First-principles data

[r2SCAN] B-V2O5 in C2/c: bulk modulus of elasticity = 134 GPa, shear elastic modulus = 65 GPa, Young's modulus = 167 GPa; vs observed: V2O5 (Pmmn): bulk modulus 50 GPa
[r2SCAN] BaLa2O4 in Cmcm: bulk modulus of elasticity = 99 GPa, shear elastic modulus = 35 GPa, Young's modulus = 94 GPa
[r2SCAN+rVV10] CsTlY₂Te₄ in P2/m: bulk modulus of elasticity = 33 GPa, shear elastic modulus = 18 GPa, Young's modulus = 45 GPa
[r2SCAN+rVV10] CaSiO₂(OH)₂ in Cc: bulk modulus of elasticity = 86 GPa, shear elastic modulus = 50 GPa, Young's modulus = 126 GPa